[r²SCAN+U+rVV10] Rb2NaCu2Cl6 in C2/m: shortest Cu–Cl distance = 2.18 Å, shortest Na–Cl distance = 2.72 Å, shortest Rb–Cl distance = 3.27 Å
[r²SCAN+U] ZnCoIrO6 in #163: shortest Co–O distance = 1.88 Å, shortest Ir–O distance = 1.90 Å, shortest Zn–O distance = 2.10 Å
[r²SCAN+U+rVV10] Rb2KNiBr6 in #14: shortest Ni–Br distance = 2.53 Å, shortest K–Br distance = 3.20 Å, shortest Rb–Br distance = 3.36 Å
[r²SCAN+U] Pr3Mn2Sb3O14 in #166: shortest Sb–O distance = 1.94 Å, shortest Mn–O distance = 2.00 Å, shortest Pr–O distance = 2.37 Å
[r2SCAN] LaPd4In6 in #187: shortest Pd–In distance = 2.72 Å, shortest La–In distance = 3.43 Å
[r2SCAN] Ba3Al2Si4 in C2/m: shortest Al–Si distance = 2.51 Å, Si–Si nearest-neighbor distance = 2.54 Å, shortest Ba–Si distance = 3.22 Å
[r2SCAN] Ca8PdCu2 in #8: shortest Ca–Cu distance = 2.90 Å, shortest Ca–Pd distance = 3.00 Å
[r²SCAN+rVV10] C4H14N3O12S2Tb in #2: shortest H–O distance = 0.97 Å, shortest H–C distance = 1.09 Å, shortest N–O distance = 1.21 Å, shortest O–S distance = 1.53 Å, shortest Tb–O distance = 2.28 Å
[r2SCAN] LaCrZr2N4 in #63: shortest Cr–N distance = 1.89 Å, shortest Zr–N distance = 2.13 Å, shortest La–N distance = 2.54 Å
[r2SCAN] Ra2HIO6 in #8: shortest H–O distance = 0.97 Å, shortest I–O distance = 1.83 Å, shortest Ra–O distance = 2.84 Å
[r²SCAN+U+rVV10] K3Mn2Cl9 in #15: shortest Mn–Cl distance = 2.26 Å, shortest K–Cl distance = 3.15 Å
[r²SCAN+U+rVV10] CoFeBrCl4 in #12: shortest Fe–Cl distance = 2.14 Å, shortest Co–Cl distance = 2.38 Å, shortest Co–Br distance = 2.40 Å
[r2SCAN] Ag3InGa9 in C2/m: Ag–Ag nearest-neighbor distance = 2.67 Å, shortest Ag–Ga distance = 2.67 Å, Ga–Ga nearest-neighbor distance = 2.68 Å, shortest Ag–In distance = 3.26 Å
[r²SCAN+rVV10] FrRb2As in #63: shortest Rb–As distance = 3.51 Å, shortest Fr–As distance = 3.82 Å
[r2SCAN] CaAuF6 in #2: shortest Au–F distance = 1.93 Å, shortest Ca–F distance = 2.28 Å
[r2SCAN] Li2TaNbS4 in P-6m2: shortest Ta–S distance = 2.49 Å, shortest Nb–S distance = 2.50 Å, shortest Li–S distance = 2.55 Å